Formula & Symmetry & Case & Method & Remark & Result \\
\hline
Al2O3/cation-terminated In0.5Ga0.5As(001) & - & O atom (bonded to 4 Al at 1.86 to 2.05 Å; 5.2 Å from the defect's centre; 5.2 Å into the amorphous Al2O3 from the interface) at an O vacancy (charge +2; 5.8 Å into the amorphous Al2O3 from the interface) in a stack & HSE06 ΔSCF & atoms' shifts narrowly missed their lab check; one small model of the interface; the alloy is an ordered stand-in; atoms move off their sites & O 1s binding energy shift relative to the average inside the defect-free amorphous Al2O3 1.59 eV \\
tetragonal MgF2 & - & Cl at an interstitial site & DD-RSH-CAM & a lower state may be missing; a further charge may be stable; this method missed its lab check & lowest stable charge state -1 e \\
hydrogenation of hfac* by CH3CH2OH* to hfacH* and CH3CH2O* on Cu(111) & - & Hhfac: hexafluoroacetylacetone (enol), hfac: hexafluoroacetylacetonate & harmonic transition-state theory on r2SCAN+rVV10//rev-vdW-DF2 & the same calculation in rev-vdW-DF2 missed its lab check on barriers & log10 of the site-normalized backward rate constant in s⁻¹ at unit coverages, 300 °C 12.7 \\
a-InGaZnO (In:Ga:Zn = 2:1:2) & - & O atom (bonded to 2 Ga and 1 Zn; 3.81 Å from the defect) at interstitial H (charge -1; as a hydroxyl; nearest metals Zn at 2.3 Å, In at 2.5 Å, Zn at 2.5 Å, In at 2.6 Å and Ga at 2.7 Å) & LAK on r2SCAN geometries & such values missed their lab check; a learned potential made the glass; it may ionize in a larger cell; metals trap two of the electrons, and in HSE06 such forms are almost never as stable as charge +1; includes a lasting rearrangement of the glass & C_Q(¹⁷O) 3.87 MHz \\
amorphous Al2O3 on amorphous InGa3Zn2O8 & - & Zn atom (bonded to 5 O at 1.90 to 2.12 Å; 3.6 Å into the amorphous InGa3Zn2O8 from the interface) in a stack & r2SCAN ΔSCF on HSE06 geometries & atoms' shifts narrowly missed their lab check; one small model of the interface & Zn 2p chemical shift from the average binding energy in the bulk-like region of the amorphous InGa3Zn2O8 0.05 eV \\
ZrB2 & P6/mmm & H trapped at a vacancy of B, H next to 1 B & r2SCAN+rVV10 on rescaled r2SCAN geometries & not checked against measurements & interstitial H–vacancy binding energy without zero-point correction (positive = attractive) 1.89 eV; Eb(H–vacancy) for interstitial H (positive = bound, incl. r²SCAN ZPE) 1.97 eV \\
amorphous Ga2O3 & - & O atom (neighbours Ga at 1.86 Å (which has 5 O), Ga at 1.90 Å (5 O), Ga at 1.92 Å (5 O)), defect-free, quenched sample 1, 1 eV broadening, energy scale calibrated to ZnO's measured peak & LAK with a full core hole on r2SCAN geometries & such values missed their lab check; a learned potential made the glass & oxygen K-edge XAS onset (0.25 Mb cross-section threshold) 532.82 eV; center of gravity of the O K-edge absorption from 528 to 548 eV 539.12 eV; position of the 1st of 2 absorption peaks at the O K edge 534.9 eV; O K-edge XAS peak position (peak 2 of 2) 539.7 eV \\
hexagonal AlN (layered, sheets fixed flat) with an average Sc cation-site occupancy of 25% and the dopants limited to every second layer perpendicular to c & - & fully relaxed Al36Sc12N48 supercell & PBEsol & not checked against measurements & energy relative to the wurtzite phase 92.8 meV per formula unit \\